DFT results

With PBE, we obtain for D022 TiAl3 (space group I4/mmm) (uniaxial strain ∥ [001]: +1.6%) an average DOS within approximately ±0.2 eV of the Fermi level of 0.421 states/eV per atom, an average vF of 4.780 10⁵ m/s, an E_strained − E_unstrained of 2.425 meV atom⁻¹ and a longitudinal stress in uniaxial tension (+) or compression (−) of 3.227 GPa.

With r²SCAN, we obtain for tetragonal ordered Ta0.5Nb0.5N (space group P4/mmm) (at the lattice parameters of TaNbC2) an average DOS within approximately ±0.2 eV of the Fermi level of 0.484 states/eV per atom, a direction-averaged Drude plasma frequency of 9.808 eV, an ωp (basal plane) of 9.976 eV, a Drude plasma energy ħω_p along the c axis of 9.463 eV, a ρ × λ (directional average) of 5.010 10⁻¹⁶ Ω m² and a basal-plane ρλ of 4.858 10⁻¹⁶ Ω m².

With PBEsol, we obtain for tetragonal CrB (space group I41/amd) (at the lattice parameters of WB) an average DOS within approximately ±0.2 eV of the Fermi level of 0.822 states/eV per atom.

With LDA, we obtain for AlB2-type HfB2 (space group P6/mmm) an average DOS within approximately ±0.2 eV of the Fermi level of 0.097 states/eV per atom.

With revPBE, we obtain for B2 OsSi (remark: doubtful) an average DOS within approximately ±0.2 eV of the Fermi level of 0.157 states/eV per atom.

Calculations on Be (space group P63/mmc) (at 5 GPa) with r²SCAN yield an average DOS within approximately ±0.2 eV of the Fermi level of 0.054 states/eV per atom, a direction-averaged Drude plasma frequency of 5.963 eV, an ωp (basal plane) of 6.407 eV, a Drude plasma energy ħω_p along the c axis of 4.955 eV, a ρ × λ (directional average) of 18.89 10⁻¹⁶ Ω m² and a basal-plane ρλ of 16.73 10⁻¹⁶ Ω m².

Calculations on tetragonal CuAl3 (space group I4/mmm) (at the lattice parameters of TiAl3) with PBE yield an average DOS within approximately ±0.2 eV of the Fermi level of 0.391 states/eV per atom and an average vF of 11.41 10⁵ m/s.

Calculations on NiAs-type CoAs with LDA yield an average DOS within approximately ±0.2 eV of the Fermi level of 0.596 states/eV per atom and an average vF of 5.175 10⁵ m/s.